Calculated properties

VNbK₂S₄ (P6̄m2, No. 187); SevenNet-l3i5 (machine-learned potential); lowest optical phonon frequency at Γ (imaginary shown as negative): 43.32 1/cm
CeV2 (P6/mmm); r2SCAN meta-GGA; lowest optical phonon frequency at Γ (imaginary shown as negative): -108.7 1/cm
AlInS₃ (Pm3̄m, No. 221); DFT (PBEsol); lowest optical phonon frequency at Γ (imaginary shown as negative): -110.0 1/cm
Zn₂BaO₃ (Immm, No. 71); DFT-LDA; lowest optical phonon frequency at Γ (imaginary shown as negative): 95.47 1/cm